First-principles data

Within r2SCAN+rVV10, a bilayer of H-WSTe (Te-W-S from the bottom) on H-WSTe (S-W-Te from the bottom) in AbA AbA stacking (sites lettered from the bottom, anions in capitals) (remark: not checked against measurements) is found to have a total energy relative to the AbA BcB configuration of 61.89 meV per unit cell and a perpendicular distance between facing atomic planes of neighbouring layers of 4.269 angstrom. Within HSE06-D3(BJ) on r2SCAN+rVV10 geometries, a MoSSe/MoSSe bilayer in AbA AbA stacking whose lower layer has its S side up and upper layer its S side down, sequence Se-Mo-S then S-Mo-Se from the bottom (under -2% biaxial strain, stacking listed bottom to top, anions in uppercase) (remark: not checked against measurements; sensitive to the layer spacing, which this method didn't relax) is found to have a total energy relative to the AbA BcB configuration of 121.96 meV per unit cell.